{"formula": "unsupported (010) nanosheet comprising 7 cationic layers of orthorhombic Pca21-Hf0.5Zr0.5O2", "case": "bare faces, alternately stacked Hf and Zr planes, polar direction parallel to c", "xc": "r²SCAN on r²SCAN+rVV10 geometries", "remark": "not checked against measurements", "surface energy (mean of both faces) [J/m2]": 1.97, "relative energy ΔE referenced to monoclinic P21/c bulk [meV per cation]": 522.0, "abs(E_vac(top face) − E_vac(bottom face)) [eV]": 0.17}
{"formula": "monoclinic HfO2", "case": "Zr replacing Hf complexed with Lu replacing Hf, charge -1, atom: Zr with 7 O at 2.00 to 2.28 Å, part of the defect", "xc": "r²SCAN", "net Bader charge on Zr in the ground state [e]": 2.65}
{"formula": "adsorbate-free β-Ga2O3(010)", "case": "Mo atom (bonded to 2 O and 2 Cl, and to 2 O of the surface) of intact adsorbed MoO2Cl2, areal coverage of 0.73 per square nanometer", "xc": "HSE06 ΔSCF on r²SCAN+rVV10 geometries", "remark": "not checked against measurements; the surface is metastable, as it has a lower form; at best metastable, as a reacted form is lower; less sure, as electrons probably drifted into a level that the hole pulls down; less sure for a transition metal in a compound", "ΔBE(Mo 3d5/2) vs. Mo bonded to 2 O and 2 Cl in MoO2Cl2(g) [eV]": -1.08}
{"formula": "C", "sg": "Fd-3m, cubic", "case": "Li on an interstitial site at the Shockley partial with a 30° angle between Burgers vector and dislocation line, Burgers vector 1/6⟨112⟩, line along ⟨110⟩, glide plane (111), core structure: glide set, with its core atoms paired along the line, one defect per 10.1 Å of line", "xc": "HSE06 on r²SCAN geometries", "remark": "the same calculation in r2SCAN missed its lab check in Si", "binding energy to the dislocation in charge state +1 (positive = attractive) [eV]": 2.78}
{"formula": "aqueous conversion of [La(C6H4O2)2(H2O)5]⁻ (distorted capped square antiprismatic, singlet, ligand bound by 4 phenolic O) to [La(C6H4O2)2(H2O)3]⁻ (capped octahedral, singlet, ligand bound by 4 phenolic O)", "case": "balanced by liquid water; ligand, in any protonation state: catecholate", "xc": "LC-ωPBE-D3(BJ)/SMD//B3LYP-D4 with no outer waters", "remark": "not checked against measurements", "standard Gibbs energy change (ΔG°, 25 °C) [kJ mol⁻¹]": -10.8}
{"formula": "B4C", "sg": "Cm, monoclinic", "case": "Cl replacing C, substitutional site 2a, coordination number 4 with B ligands, mean bond length at the site 1.56 Å", "xc": "r²SCAN", "remark": "this charge state isn't settled", "Bader charge on Cl for defect charge state q = +3 [e]": -0.78}
{"formula": "a single Pt adatom on Ru(10-10)", "xc": "GGA-PBEsol", "energy change on swapping places with a surface atom [eV]": 0.523}
{"formula": "(101) surface of α-cristobalite SiO2 with 4.9 Q³ silanols per nm²", "case": "reaction O-Ta(NMe2)4* + H2O2 → O-Ta(NMe2)3(OOH)* + HNMe2 (co-reactant's ligand exchange; following O-H* + Ta(NMe2)5 → O-Ta(NMe2)4* + HNMe2; the grafted Ta is bonded to one O of the surface), in-plane supercell area of 1.63 nm²", "xc": "RPBE//r²SCAN+rVV10", "remark": "not checked against measurements", "ΔE_ads of the pre-reaction complex (negative when bound) [eV]": -0.21, "E(separated products) − E(separated reactants) [eV]": -0.88, "reaction energy ΔE at the best site sampled, with reactants and products at infinite separation [eV]": -1.17, "energy change on going from infinitely separated reactants to surface-bound products, before any desorb [eV]": -1.04, "energy cost of releasing the product molecule from the surface into the gas phase [eV]": 0.16}
{"formula": "the reaction SiH2Cl2* → SiH2Cl* + Cl* on Ru/Si-terminated CsCl-type RuSi(110) precovered with 3.1 PF3 per nm²", "case": "0.97 nm² cell", "xc": "optB88-vdW//rev-vdW-DF2", "remark": "the same calculation in rev-vdW-DF2 missed its lab check on clean surfaces' barriers; the barrier may be too high, as the path starts above the reactants' lowest state", "reverse activation energy relative to the separately adsorbed products [eV]": 0.67, "transition-state energy referenced to the vapour-phase reactant [eV]": -0.41, "change in apparent activation energy relative to the clean surface, both measured from the gas phase [eV]": 0.23}
{"formula": "Al2O3-covered GaN(0001)", "case": "Ga vacancy (charge -2; spin moment 1 μB; 4.2 Å into the GaN from the interface at the N face (000-1) of GaN; nearest its centre are N at 2.1 Å, N at 2.1 Å and N at 2.2 Å) in a stack", "xc": "PBEsol on HSE06 geometries", "remark": "atoms' shifts narrowly missed their lab check; one small model of the interface; the glass has partly ordered", "mean defect-induced initial-state ΔEB(Ga 2p) over 2 atoms 3.2 Å from the defect's centre (3rd highest of 3 groups there) [eV]": -0.95, "change in Ga 2p binding energy on introducing the defect (initial-state model, single-atom value, 2nd highest among 3 kinds of site 3.2 Å from the defect centre) [eV]": -0.91, "initial-state Ga 2p binding-energy shift caused by the defect (mean over 2 atoms 3.2 Å from the defect's centre, the highest in value of 3 sorts there) [eV]": -0.73, "defect-induced initial-state N 1s CLS of a single atom at 3.2 Å from the centre of the defect [eV]": -0.68}
{"formula": "a free-standing (001) film of 6 cation layers cut from monoclinic (P21/c) ZrO2", "case": "2×1 cell, bare, doped with 1 Ti for Zr per 54 Å² cell, dopants in the middle layers", "xc": "PBEsol on r²SCAN+rVV10 geometries", "remark": "not checked against measurements", "E_sol vs. TiO2 (rutile, consumed) and ZrO2 (monoclinic, released) [eV per Ti]": 0.256, "absolute value of the change in the vacuum potential jump on dopant incorporation [eV]": 0.04}
{"formula": "an adlayer of dmap on Al-terminated NiAl(100)", "case": "1.49 nm² cell, dmap: 1-dimethylamino-2-propoxide", "xc": "optB88-vdW//rev-vdW-DF2", "remark": "not checked against measurements", "mean formation energy per adsorbate at 0.7 per nm², referenced to CH4(g), H2O(g), NH3(g) and H2(g) [eV]": 1.60, "mean formation energy per adsorbate at 1.3 per nm², referenced to CH4(g), H2O(g), NH3(g) and H2(g) [eV]": 1.68, "mean formation energy per adsorbate at 2.0 per nm², referenced to CH4(g), H2O(g), NH3(g) and H2(g) [eV]": 1.77, "mean formation energy per adsorbate at 2.7 per nm², referenced to CH4(g), H2O(g), NH3(g) and H2(g) [eV]": 1.92, "mean formation energy per adsorbate at 3.3 per nm², referenced to CH4(g), H2O(g), NH3(g) and H2(g) [eV]": 2.18, "mean formation energy per adsorbate at 4.0 per nm², referenced to CH4(g), H2O(g), NH3(g) and H2(g) [eV]": 2.32}
{"formula": "Mg at the Σ5 (001) twist grain boundary in fcc Ir", "case": "Γ = 1/0.74 atoms/nm²", "xc": "r²SCAN", "remark": "this method missed its lab check", "lowest segregation energy, referenced to a substitutional site in bulk Ir (negative values favour segregation) [eV]": -0.50}
{"formula": "Eu-substituted polar orthorhombic HfO2 with Eu on 18.8% of cation sites and 4.69% of the O sites vacant to compensate it", "case": "fully relaxed (zero stress), one Hf26Eu6O61 SQS realization, single ferroelectric domain, Voigt axes 1 ∥ long lattice vector and 3 ∥ P counted from fluorite", "xc": "LDA", "remark": "not checked against measurements; the polar phase is strongly distorted; a more distorted form of the stress-free polar phase is lower", "piezoelectric coefficient d31 [pm/V]": 2.1, "piezoelectric coefficient d32 [pm/V]": -2.2, "piezoelectric coefficient d15 [pm/V]": 3.7, "piezoelectric coefficient d24 [pm/V]": 7.7}
{"formula": "Ga-Zn-O in the amorphous phase (Ga:Zn at. ratio 1:2)", "case": "O atom (bonded to 4 Zn; 2.77 Å from the defect) at an O vacancy holding two H (charge 0; as two H on metals; the missing O was bonded to 4 Zn; nearest metals Zn at 1.6 Å, Zn at 1.8 Å, Zn at 2.3 Å, Zn at 2.6 Å and Zn at 3.4 Å)", "xc": "r²SCAN", "remark": "not checked against measurements; a learned potential made the glass; with the core hole its sign may differ", "O 1s binding energy shift without final-state effects, relative to the O average in the defect-free film [eV]": 0.45, "initial-state O 1s core-level binding energy shift relative to the same atom in the defect-free structure [eV]": 0.34}
{"formula": "RuAl", "sg": "Pm-3m, cubic", "case": "P randomly substituted for Al, concentration 24% on the aluminum sublattice, 11.8 per 100 sites overall", "xc": "r²SCAN on PBEsol geometries", "Fermi-level DOS per atom [states/(eV atom)]": 0.45}